First-principles data

1. lanthanum yttrium indium nitride La5YIn2N2 (I4/mmm, tetragonal): r2SCAN+SOC ΔHf -1.06 eV per atom